DFT results

loss of one N(CH<sub>3</sub>)<sub>2</sub> ligand from Al(N(CH<sub>3</sub>)<sub>2</sub>)3Cl* to form Al(N(CH<sub>3</sub>)<sub>2</sub>)2Cl* + N(CH<sub>3</sub>)<sub>2</sub>* on the Al-terminated RuAl(100) facet by RPBE//rev-vdW-DF2 (remark: this method puts whole depositions too far uphill) -> energy of reaction with all species adsorbed separately -0.41 eV
the reaction Ta(cyclo[CCHCHCHCH])* → Ta* + cyclo[CCHCHCHCH]* on N-terminated ε-TaN(10-11) by RPBE//rev-vdW-DF2 (remark: this method puts whole depositions too far uphill) -> energy of reaction with all species adsorbed separately 1.26 eV